First-principles data

Pb3TiO5 (space group P21)
functional: r²SCAN
average volume per atom: 18.1 Å³/atom

Ni2Tl2Ga (space group P-3m1)
functional: r²SCAN
average volume per atom: 19.7 Å³/atom